First-principles data

With DFT (PBEsol), we obtain for the band of the bend of SiH bonded to three Si (the lower in wavenumber of 2 such; 2 modes per cell) at the reacting site after the step Ge2H6(g) → GeH3* + GeH3* (at two bonded surface atoms (bare Ge and bare Ge)) on (110)-oriented silicon with hydrogen surface termination outside the reaction site (1.3 nm² supercell) (remark: the product may have lower forms) an intensity-weighted harmonic frequency ΣI_iω_i/ΣI_i of 577 cm^-1.
With ωB97M-V//r2SCAN+rVV10, we obtain for the etch step *HfCl + HCl(g) → *HfCl-Cl + H (on 1 O), where Cl is shared with Hf (HCl splitting its H-Cl bond; once the site has reacted with 1 HCl) on bare monoclinic HfO2(-111) (1.31 nm² cell) (remark: not checked against measurements; other bonds change too; the product isn't quite the equation's) a product energy with respect to the separated reactants of -1.10 eV.
Calculations on a HfS2-supported PtSSe layer (Se-Pt-S upward) in AbC AcB registry (stacking written from the bottom layer up, anion sites capitalized, lattice mismatch fully accommodated by strain) with rev-vdW-DF2 (remark: not checked against measurements) yield an electrostatic potential of the top vacuum region relative to the bottom one of -715.0 mV, an interlayer shear mode frequency in the rigid-layer approximation of 15.0 cm^-1 and an interlayer breathing mode frequency in the rigid-layer approximation of 29.8 cm^-1.
Calculations on the splitting of Si(OH)F2-OH at its Si-O bond by HF2⁻ dissolved in water (associative pathway, 3 additional explicit waters, etchant concentration 1 mol/L) with PBE0-D3(BJ)/SMD//B3LYP-D4 (remark: this method missed its lab check) yield a free energy of the pre-reaction complex with respect to the isolated reactants at 25 °C of -4.8 kJ mol⁻¹, a G_rel of the 1st intermediate (adduct, T = 25 °C, referenced to separated reactants) of -3.2 kJ mol⁻¹, a relative Gibbs energy of TS2 (2 H transfers, 25 °C, separated reactants = 0) of 17.7 kJ mol⁻¹, a ΔG(IM2) relative to isolated reactants (adduct, T = 25 °C) of 11.5 kJ mol⁻¹ and a G(INT3, adduct) − G(separated reactants) at 25 °C of 11.7 kJ mol⁻¹.
Calculations on the band of the C-H stretch of CH3 bonded to N (one mode per cell) at the reacting site after the step N-Hf(NH2)(NEtMe)2* + NH3 → N-Hf(NH2)2(NEtMe)* + HNEtMe (earlier: Hf(NEtMe)4 binds at N-H and loses NEtMe as HNEtMe, then NH3 replaces the grafted group's NEtMe with NH2, releasing HNEtMe) on β-Si3N4(0001) with 6.0 NH2 and 6.0 NH per nm² (1.5 nm² cell) with DFT (PBEsol) (remark: the product may have lower forms) yield a d_avg of the bonds involved in the stretching mode of 1.113 angstrom.
Calculations on isolated Au adatom on an unsupported BiOCl monolayer with dielectric-dependent range-separated hybrid r2SCAN (remark: depends on the cell's size; the same atoms are lower as another defect; one charge is never the lowest in HSE06 (negative U); such values missed their lab check) yield a transition level ε(−1/0) measured from the VBM of 2.98 eV, a transition level ε(−1/0) measured down from the CBM of 1.95 eV and a (0/-1) charge transition level relative to the vacuum level of -5.83 eV.
Calculations on Sn-on-Ga substitutional defect near the amorphous Al2O3/amorphous InGa3Zn2O8 heterointerface (d = 0.7 Å from interface 1 into a-InGa3Zn2O8, local coordination 4 × O) with HSE06 hybrid DFT (remark: one site in one model; includes a wider rearrangement of the stack; not converged with the cell's size; this method missed its lab check) yield a U_eff (q = 0) of -1.06 eV.
With HSE06 hybrid DFT, we obtain for H interstitial in amorphous In-W-O (In:W = 5:1) (mean over 11 sites with 3 In around the hydroxyl's O) (remark: a learned potential made the glass; not checked against measurements) a lowest barrier for a single proton hop to another O in the +1 charge state of 0.88 eV.
Calculations on aluminum atom replacing selenium in a free-standing InSe monolayer with dielectric-dependent range-separated hybrid r2SCAN (remark: such values missed their lab check) yield a transition level ε(−1/0) measured from the VBM of 2.02 eV, a transition level ε(−1/0) measured down from the CBM of 1.16 eV and a (0/-1) charge transition level relative to the vacuum level of -4.93 eV.
Calculations on the reaction Ru(EtCp)2* → Ru(EtCp)* + (EtCp)* on Ru(0001) precovered with 3.8 CO per nm² (1.59 nm² surface supercell) with rev-vdW-DF2 (remark: the saddle is mainly another motion than the bond's breaking) yield a ruthenium-carbon distance in the activated complex (bond being broken) of 2.19 angstrom, a magnitude of the TS imaginary frequency with the slab atoms held fixed of 56 cm^-1, a Q_ads^TS (Bader, net) of 0.11 e and a ZPE difference between transition state and initial state of -0.08 eV.
Calculations on the etch reaction HfF4(s) + 3 NH3(g) → HfF(NH2)3(g) + 3 HF(g) of bulk crystalline HfF4 (C2/c) with rev-vdW-DF2//r2SCAN+rVV10 (remark: only r2SCAN+rVV10 has a lab check's verdict) yield a ΔE_rxn per atom removed (overall reaction) of 5.52 eV.
Calculations on a single Pb adatom on bare NiSi(010), in the setting Pnma, whose b is the shortest axis with rev-vdW-DF2 (remark: the same calculation in r2SCAN+rVV10 missed its lab check on metal adatoms; the thin slab distorts; the surface is metastable, as it has a lower form) yield an energy of adsorption from the free atom (negative for stable adsorption) of -3.921 eV.
With DD-r2SCAN, we obtain for Sn-site Os (Os(Sn)) in rutile SnO2 (P4_2/mnm, #136) (net magnetization 2 μB (q = +2), 3 μB (q = +1), metastable geometry for q = +2) (remark: from an extrapolated curve; such barriers missed their lab check, and real ones can be far lower) a classical thermal barrier for hole capture from the 1D configuration-coordinate model, starting charge state +1 of 0.02 eV.
With r2SCAN meta-GGA, we obtain for N-on-O substitutional defect near the amorphous HfO2/amorphous InGa3Zn2O8 heterointerface (1.5 Å into the amorphous InGa3Zn2O8 from interface 1, at a site bonded to 2 Ga + 1 Hf, Fermi level at the VBM of amorphous InGa3Zn2O8, against N2 molecules and O2 molecules) (remark: one site in one model; includes a wider rearrangement of the stack; not converged with the cell's size; its depth differs with its charge; not checked against measurements) a formation energy (q = +5) of -3.90 eV and a formation energy (q = +4) of -2.53 eV.
With LC-ωPBE-D3(BJ)/SMD//B3LYP-D4, we obtain for the Zr-O bond scission of ZrF3-OSi(OH)3 by water in aqueous solution, as a cluster model of Zr silicate (extra explicit H2O: 3, medium: pure water, reaction: hydrolysis) (remark: this method missed its lab check; the metal has fewer neighbors than in many solids, so may react far more easily than its film; the metal may hold too few waters; ωB97M-V's barriers on metals are below measured ones; forms with a further bridge, which can be much lower, were left out) an overall free-energy barrier ΔG‡ (25 °C, largest climb from the reactants or any earlier minimum) of 56.6 kJ mol⁻¹ and a log₁₀(k_TST/s⁻¹) per bond (pure H₂O, 25 °C) of 2.9.
Calculations on an antiparallel bilayer of GaSe-type AlTe sliding from AbbA BaaB to AbbA CbbC stacking (stacking sequence read from the bottom up, capital letters denote anions) with DFT-LDA (remark: not checked against measurements; the LDA lacks long-range dispersion) yield an interlayer binding energy (in AbbA BaaB stacking) of 8.96 meV/Å².